At the DFT (r2SCAN) level, the (211) facet of Al12Hg4Mg13 (space group I-43m, cubic) shows a surface energy γ of 0.7 J/m^2.
At the r2SCAN+rVV10 level, the (11-20) facet of NiAs-type MgTe shows a surface energy γ of 0.6 J/m^2.
At the r2SCAN+rVV10 level, the (221) facet of AlSb (space group Pm-3n, cubic) shows a surface energy γ of 0.4 J/m^2.
According to DFT (r2SCAN), the (111) facet of Fe8TaSc3 (space group P-4m2, tetragonal) has a surface energy γ of 2.4 J/m^2.
At the DFT (r2SCAN) level, the (11-24) facet of CaSe (space group P63/mmc, hexagonal) shows a surface energy γ of 0.7 J/m^2.
According to DFT (r2SCAN), the (210) facet of RhAsSe (space group P213, cubic) has a surface energy γ of 1.4 J/m^2.
According to DFT (r2SCAN), the (121) facet of Ru3Mn2Si (space group Immm, orthorhombic) has a surface energy γ of 2.7 J/m^2.
At the r2SCAN+rVV10 level, the (211) facet of ZnSr2Ge2OSe6 (space group P-421m, tetragonal) shows a surface energy γ of 0.6 J/m^2.
At the DFT (r2SCAN) level, the (131) facet of HfScMgN3 (space group C2/m, monoclinic) shows a surface energy γ of 1.4 J/m^2.
At the DFT (r2SCAN) level, the (110) facet of zinc-blende ZnS shows a surface energy γ of 0.6 J/m^2.
According to r2SCAN+rVV10, the (0001) facet of SbSeO3F3 (space group R-3m, rhombohedral) has a surface energy γ of 0.1 J/m^2.
According to DFT (r2SCAN), the (10-14) facet of AlCoO3 (space group R32, rhombohedral) (no spin) (remark: may be polar) has a surface energy γ of 2.5 J/m^2.
According to DFT (r2SCAN), the (20-1) surface of Ni5As3 (space group C2/c) (no spin) has a surface energy γ of 0.8 J/m^2.
According to r2SCAN+rVV10, the (110) surface of GdHg11PSe4S7 (space group Pc) (remark: perhaps lowered by a distortion) has a surface energy γ of 0.4 J/m^2.
At the DFT (r2SCAN) level, the (11-22) facet of Mg2Cu3Si-type Co3Mn2Ge shows a surface energy γ of 2.0 J/m^2.
At the DFT (r2SCAN) level, the (001) surface of Ca9Sc2O12 (space group Cmcm) shows a surface energy γ of 0.9 J/m^2.
According to r2SCAN+rVV10, the (11-21) facet of AlTl4Br3Cl4 (space group P63, hexagonal) (remark: perhaps lowered by a distortion) has a surface energy γ of 0.2 J/m^2.
According to DFT (r2SCAN), the (010) facet of Rh2Lu2CaGeSi2 (space group Cmcm, orthorhombic) has a surface energy γ of 1.1 J/m^2.
According to DFT (r2SCAN), the (100) surface of AgAu3Sc4O8 (space group P2/m) has a surface energy γ of 0.9 J/m^2.
At the DFT (r2SCAN) level, the (110) facet of Ge3Sb4O12 (space group I-43d, cubic) shows a surface energy γ of 0.7 J/m^2.
According to r2SCAN+rVV10, the (100) facet of PdNiTe (space group P4/nmm, tetragonal) (no spin) (remark: perhaps lowered by a distortion) has a surface energy γ of 0.7 J/m^2.
At the DFT (r2SCAN) level, the (013) surface of Na3AlO2(O2) (space group Imma) shows a surface energy γ of 0.5 J/m^2.
At the DFT (r2SCAN) level, the (111) surface of Nb4Mn3Fe (space group Im-3m) shows a surface energy γ of 2.5 J/m^2.
According to DFT (r2SCAN), the (21-30) facet of W3TiHf2 (space group P63/mmc, hexagonal) has a surface energy γ of 2.9 J/m^2.
At the DFT (r2SCAN) level, the (100) facet of Ga16Zn4HgGe3As24 (space group P2, monoclinic) shows a surface energy γ of 0.7 J/m^2.
According to r2SCAN+rVV10, the (001) surface of Gd3NTe3 (space group Pnma) has a surface energy γ of 0.5 J/m^2.
At the DFT (r2SCAN) level, the (01-11) facet of Al2Co2Ge (space group P-3m1, trigonal) (no spin) shows a surface energy γ of 1.7 J/m^2.
At the DFT (r2SCAN) level, the (111) surface of C15 HfCo2 (space group Fd-3m) shows a surface energy γ of 2.7 J/m^2.
At the DFT (r2SCAN) level, the (210) facet of AlAgO2 (space group Pna21, orthorhombic) shows a surface energy γ of 1.3 J/m^2.
At the DFT (r2SCAN) level, the (113) facet of Zr6ON2 (space group Pnnm, orthorhombic) shows a surface energy γ of 1.8 J/m^2.
At the DFT (r2SCAN) level, the (01-12) facet of SrPoO3 (space group R-3, rhombohedral) shows a surface energy γ of 0.5 J/m^2.
According to DFT (r2SCAN), the (20-27) surface of Mo2Tc2C3 (space group P-6m2) has a surface energy γ of 3.4 J/m^2.